{"compound": "Ba2 Cu1 O4 Sc1", "space_group": "P4/mmm", "method": "r²SCAN", "V/N [Å^3/atom]": 17.0}
{"compound": "Dy2 Ga3 Pt4", "space_group": "Cmce", "method": "r²SCAN", "V/N [Å^3/atom]": 17.7}
{"compound": "Ga1 La1 Y2", "space_group": "P4/mmm", "method": "r²SCAN", "V/N [Å^3/atom]": 28.2}
{"compound": "Hg26 Pb15 Se11", "space_group": "P4/mmm", "method": "r²SCAN", "V/N [Å^3/atom]": 27.7}
{"compound": "TlBC4N4", "space_group": "I-4m2", "method": "r²SCAN", "V/N [Å^3/atom]": 19.1}
{"compound": "Sc2B", "space_group": "R-3m", "method": "LDA", "V/N [Å^3/atom]": 16.1}
{"compound": "B1 Be2 Ir2", "space_group": "P4/nmm", "method": "r²SCAN", "V/N [Å^3/atom]": 10.2}
{"compound": "Co1 Ge2 La1", "space_group": "Cmcm", "method": "r²SCAN", "V/N [Å^3/atom]": 19.2}